cubic Br3IrLa3 in I4132 by r2SCAN+rVV10 → quadrupole coupling size (Br) 29.1 MHz, highest NQR line (Br) 14.8 MHz
orthorhombic BiCaEu2Na3Sb2 in Amm2 by r2SCAN+rVV10 → quadrupole coupling size (Eu) 232 MHz, highest NQR line (Eu) 69.4 MHz, field gradient Vzz (Bi) -25.8 ×10²¹ V/m², field gradient's asymmetry (Bi) 0.15, quadrupole coupling size (Bi) 263 MHz, highest NQR line (Bi) 43.8 MHz